First-principles data

Crystal  Symmetry  Case  Functional  Remark  Result
SnGeS4  -  sheet  DFT-PBE  -  lattice parameter a 5.166 angstrom; vertical height h between the lowest and highest atoms 2.953 angstrom
rhombohedral Sb₂Se₃  -  isolated sheet, 1 ML  DFT (LDA)  -  cleaving energy 0.31 J/m2
FeS  P4/nmm  sheet, 3 layers  PBE+D3(BJ)  doubtful  WF 4.83 eV
double perovskite MgO₆Sr₂W  I4/m, #87  (100) facet, film thickness 11.0 Å  DFT (LDA)  -  CBM depth below vacuum 3.90 eV
SeTe₅  P2, #3  (100) facet, film thickness 17.4 Å  PBE+D3  -  CBM depth below vacuum 4.52 eV
AlInN₆Sc₄  C2, #5  C replacing N (C_N) (site 1 of 3), 1/24 substitution  DFT-r2SCAN  -  computed maximum gap around the Fermi energy 1.128 eV; computed E_LUMO − E_HOMO 0.000 eV
BiSbTe₃  R3m, #160  isolated sheet, 3 monolayers  RPBE+D3  doubtful  CBM depth below vacuum 4.03 eV
As₂In₆P₃Sb  P31m, #157  -  PET-MAD-S 1.6 (machine-learned potential)  -  V/N 28.0 A^3/atom
ThMn12-type Be₁₂Ti  -  neutral Be-site vacancy (V_Be) (14-fold site), 52-atom cell, Be-rich growth conditions  DFT-r2SCAN  -  ΔEf 1.67 eV
FeGa₂Ge₂Mo  P-4m2, #115  -  LDA (VWN)  -  average DOS within approximately ±0.4 eV of the Fermi level 0.725 states/eV per atom; spin polarization near EF -25.49 %; largest local spin magnetic moment μ_spin 1.607 μB
nisbite (NiSb₂)  -  (010) facet, film thickness 6.4 Å  DFT (LDA)  -  WF 4.57 eV
SSb₂SeTe  Pm, #6  isolated sheet, 1 ML  PBE+D3(BJ)  -  electron effective mass m* 0.13 m_0
MoN₂Ti  P-3m1, #164  (10-10) facet, film thickness 7.4 Å  DFT-PBE  -  average DOS within approximately ±0.2 eV of the Fermi level 0.586 states/eV per atom
Ga₈S₃Se₅  -  neutral Ga-site vacancy (V_Ga) (site 1 of 8) in a sheet, periodic cell with 32 atoms  DFT-PBEsol  doubtful  total spin magnetic moment of the cell 0.333 μB; largest local spin magnetic moment μ_spin 0.054 μB
rutile GeO₂  -  (110) facet, film thickness 9.5 Å  DFT-PBEsol  doubtful: it includes the strain energy of another functional's geometry  surface formation energy 1.22 J/m2
Bi₃SbTe₆  Cm, #8  -  PBE+D4  doubtful: it includes the strain energy of another functional's geometry  formation energy from the elements -0.20 eV atom⁻¹
AlO₃Y  R-3c, #167  (11-20) facet, film thickness 8.0 Å  HSE06@PBE  -  computed minimum direct band gap 5.505 eV
CoFe₂Pd  P4/mmm, #123  -  DFT-PBEsol  -  V/N 12.1 A^3/atom
As₂AuK₅  P6₃/mmc, #194  -  DFT-PBEsol  -  computed maximum gap around the Fermi energy 0.408 eV; computed E_LUMO − E_HOMO 0.408 eV
Al₂InP₃  P3m1, #156  Sn replacing In (Sn_In), -2.4% equibiaxial strain in (0001) ∥ cubic {111}, replacing 1 in every 4  DFT-PBEsol  -  lattice parameter a 3.866 angstrom; cell parameter along the c axis 9.903 angstrom; ⟨d⟩ from the doped site to its 4 NNs 2.505 angstrom; relative change in volume per atom 0.486 %
InS₂Tl-II  R-3m, #166  neutral S-site vacancy (V_S), periodic cell with 28 atoms  DFT-PBEsol  -  average outward displacement of the defect's nearest neighbors -0.038 angstrom; maximum change in position of a host atom 0.153 angstrom
CoMnPd₂  Pmmm, #47  (110) facet, film thickness 4.4 Å  DFT-PBE  -  average distance from each atom to its closest neighbor 2.552 angstrom; distance between the top and bottom atomic planes of the slab 2.328 angstrom; smallest interatomic separation 2.418 angstrom
GePtSi₃Ta₂W  Pm, #6  -  DFT-PBE  -  V/N 15.5 A^3/atom
InN₂Sc  P4/mmm, #123  (110) facet, film thickness 4.6 Å  DFT-PBEsol  -  surface formation energy 1.03 J/m2
CaHfO₆PbTi  I-4, #82  -  LDA+U  -  direction-averaged hole mass mh (harmonic mean) 1.429 m_0
Sn2PtS3Se3  Cm  neutral Pt vacancy, 36-atom cell, from the pure elements  DFT-PBEsol  doubtful: it includes the strain energy of another functional's geometry  ΔEf 4.78 eV
AlN₆Sc₅  C2/m, #12  (100) facet, film thickness 19.9 Å  DFT-r2SCAN  -  surface formation energy 1.23 J/m2
AuRbS  -  film with its surfaces parallel to the (100) planes, thickness ≈ 10 Å, Tl substituted for the outermost Au  DFT-HSE06  -  computed minimum direct band gap 1.067 eV
3R-MoSSe  -  isolated sheet, 1 ML  DFT (LDA)  doubtful: it includes the strain energy of another functional's geometry  formation energy from the elements -0.88 eV atom⁻¹
RuTa₂W  P4/mmm, #123  (110) facet, film thickness 6.7 Å  DFT-PBEsol  -  average distance from each atom to its closest neighbor 2.678 angstrom; distance between the top and bottom atomic planes of the slab 4.416 angstrom; smallest interatomic separation 2.614 angstrom
HfO₈Si₂Zr  I-4m2, #119  -  DFT-PBEsol  -  lattice parameter a 6.608 angstrom; cell parameter along the c axis 5.986 angstrom
As₂CaHf  R-3m, #166  Sc replacing Hf (Sc_Hf), -0.5% equibiaxial strain in (0001) ∥ cubic {111}, replacing 1 in every 7  DFT-PBE  doubtful: it includes the strain energy of another functional's geometry  energy of substitution -0.22 eV